hydrogenated amorphous silicon, with 10% H (modelled as H12Si108), one Ar atom, at one cell's lowest site, centred 2.31 Å from the nearest atom of the undisturbed glass, closest contact Ar to H 2.47 Å / r2SCAN on r2SCAN+rVV10 geometries (remark: not checked against measurements; a learned potential made the glass) / binding energy of the dissolved species in the host (free gas as zero, negative if bound) 0.30 eV